crystal & case & functional & remark & Rice–Wang strengthening energy per antisite atom on the NiSi2 fracture surface (positive if strengthening, negative if embrittling) [eV] & change in work of separation normalised per unit area, antisite on the NiSi2 fracture surface [J m-2] \\
\hline
Ni substituting for Si at the coincidence NiSi2–α-quartz interface (Si-terminated NiSi2(111), O-terminated SiO2(0001)) & single antisite per 0.88 nm², domain-matched 7:4 in surface cells, rotated 19.1°, residual strain of 2.4% and 2.4% in the SiO2 & r²SCAN & this method missed its lab check; an idealized interface, with no sites tried inside the SiO2; the partner has distorted; a lower, rearranged form isn't counted; the conductor would break within itself first; the bare oxygen-rich face may have a lower form & -0.78 & -0.14 \\